crystal & space group & system & functional & remark & migration energy at +1% strain under uniaxial stress along [100], most favorable orientation [eV] \\
\hline
rhombohedral LaAlO3 & R-3c & Ag migration by the interstitial mechanism, path: the lowest for long-range travel, charge +1 & DFT-r2SCAN & rough, as the host's stress is far from linear; a rival form or path lies close; it may have changed its form; not checked against measurements & 1.275 \\